When C40H26Br2 in C2 is calculated with r2SCAN+rVV10 shifted to the HSE06 gap, the index of refraction along b at a wavelength of 589 nm is 1.85, the RI at 589 nm (46° from the c axis) is 1.86 and the refractive index at 589 nm in a direction 25° from the a axis is 2.32.

We ran r2SCAN+rVV10 shifted to the HSE06 gap on C6H6CuIN2O in P2_1/c and found that its index of refraction along b at a wavelength of 589 nm is 1.81, its RI at 589 nm (30° from the c axis) is 2.03 and its refractive index at 589 nm in a direction 12° from the a axis is 2.05.

When CrF6Na in P-1 is calculated with r2SCAN+U shifted to the HSE06 gap, the RI at 589 nm (32° from the c axis) is 1.69, the refractive index at 589 nm in a direction 55° from the a axis is 1.71 and the refractive index for 589 nm light polarised at an angle of 29° to the b-axis is 1.72.

When TeO3 in C2/m is calculated with r2SCAN+rVV10 shifted to the HSE06 gap, the index of refraction at 589 nm for light polarized perpendicular to the ab-plane is 1.85, the index of refraction for a-polarized light (589 nm) is 1.94 and the index of refraction along b at a wavelength of 589 nm is 1.94.

When MnO6SnSr2 in P4/mmm is calculated with r2SCAN+U shifted to the HSE06 gap, the ordinary-ray index of refraction at a wavelength of 589 nm is 2.74 and the n_c(589 nm) is 2.30.

When C14H13BrF4N2O in P-1 is calculated with r2SCAN+rVV10 shifted to the HSE06 gap, the principal refractive index at 589 nm (axis close to the bc-plane normal) is 1.67, the refractive index for 589 nm light polarised at an angle of 7° to the b-axis is 1.73 and the n (λ = 589 nm, E nearly ⊥ ab) is 1.87.

We ran r2SCAN+rVV10 shifted to the HSE06 gap on K4NpPu3S8 in R-3m and found that its ordinary-ray index of refraction at a wavelength of 589 nm is 2.27 and its n_c(589 nm) is 2.21.

When C34H28Cl4Cu2N2O8 in P-1 is calculated with r2SCAN+rVV10 shifted to the HSE06 gap, the refractive index for 589 nm light polarised at an angle of 53° to the b-axis is 1.61, the RI at 589 nm (28° from the c axis) is 1.71 and the refractive index at 589 nm in a direction 20° from the a axis is 1.76.

We ran r2SCAN+rVV10 shifted to the HSE06 gap on AtNSr2 in R-3m and found that its ordinary-ray index of refraction at a wavelength of 589 nm is 2.50 and its n_c(589 nm) is 2.56.

When KO8OsP2 in R-3 is calculated with r2SCAN shifted to the HSE06 gap, the ordinary-ray index of refraction at a wavelength of 589 nm is 2.04 and the n_c(589 nm) is 1.97.

We ran r2SCAN+U shifted to the HSE06 gap on F6GaRbV in P312 and found that its ordinary-ray index of refraction at a wavelength of 589 nm is 1.43 and its n_c(589 nm) is 1.42.

When NaLiTeS3 in P21/m is calculated with r2SCAN shifted to the HSE06 gap, the refractive index at 589 nm in a direction 11° from the a axis is 3.15, the RI at 589 nm (22° from the c axis) is 3.25 and the index of refraction along b at a wavelength of 589 nm is 4.13.

When Cl6NpSc in C2/m is calculated with r2SCAN+rVV10 shifted to the HSE06 gap, the index of refraction along b at a wavelength of 589 nm is 1.82, the RI at 589 nm (25° from the c axis) is 1.93 and the refractive index at 589 nm in a direction 41° from the a axis is 2.00.

We ran r2SCAN+U shifted to the HSE06 gap on As2CoCu2O8 in P-1 and found that its refractive index for 589 nm light polarised at an angle of 36° to the b-axis is 1.85, its RI at 589 nm (35° from the c axis) is 1.95 and its refractive index at 589 nm in a direction 44° from the a axis is 2.04.

We ran r2SCAN shifted to the HSE06 gap on CuMgP2Y in P3m1 and found that its ordinary-ray index of refraction at a wavelength of 589 nm is 4.45 and its n_c(589 nm) is 4.72.

When TlMnVCl6 in C2 is calculated with r2SCAN+U+rVV10 shifted to the HSE06 gap, the refractive index at 589 nm in a direction 37° from the a axis is 1.92, the index of refraction along b at a wavelength of 589 nm is 1.96 and the RI at 589 nm (37° from the c axis) is 2.03.

We ran r2SCAN+rVV10 shifted to the HSE06 gap on SrZnSb in C2/m and found that its RI at 589 nm (12° from the c axis) is 3.84, its index of refraction along b at a wavelength of 589 nm is 4.57 and its refractive index at 589 nm in a direction 22° from the a axis is 4.59.

We ran r2SCAN shifted to the HSE06 gap on Ca2MoO6Sr in P2_1/c and found that its RI at 589 nm (5° from the c axis) is 2.15, its index of refraction along b at a wavelength of 589 nm is 2.19 and its principal refractive index at 589 nm (axis close to the bc-plane normal) is 2.20.

When C4H8CuF2N2O2 in P21/c is calculated with r2SCAN+rVV10 shifted to the HSE06 gap, the index of refraction along b at a wavelength of 589 nm is 1.55, the refractive index at 589 nm in a direction 52° from the a axis is 1.61 and the RI at 589 nm (27° from the c axis) is 1.67.

When ZnC4N4H2S6 in Pbcn is calculated with r2SCAN+rVV10 shifted to the HSE06 gap, the index of refraction for a-polarized light (589 nm) is 2.37, the index of refraction along b at a wavelength of 589 nm is 2.15 and the n_c(589 nm) is 1.95.

We ran r2SCAN shifted to the HSE06 gap on Rb3CmSb2O6 in P-3m1 and found that its ordinary-ray index of refraction at a wavelength of 589 nm is 1.96 and its n_c(589 nm) is 1.88.

When C10H6Br2Cl4CuN2 in C2/c is calculated with r2SCAN+rVV10 shifted to the HSE06 gap, the refractive index at 589 nm in a direction 14° from the a axis is 1.74, the index of refraction along b at a wavelength of 589 nm is 1.89 and the RI at 589 nm (16° from the c axis) is 1.93.

We ran r2SCAN shifted to the HSE06 gap on Na3POS3 in Cmc21 and found that its index of refraction for a-polarized light (589 nm) is 2.00, its index of refraction along b at a wavelength of 589 nm is 1.98 and its n_c(589 nm) is 1.82.

We ran r2SCAN+rVV10 shifted to the HSE06 gap on AuO4S in P-1 and found that its RI at 589 nm (49° from the c axis) is 1.70, its refractive index for 589 nm light polarised at an angle of 29° to the b-axis is 2.05 and its refractive index at 589 nm in a direction 53° from the a axis is 2.74.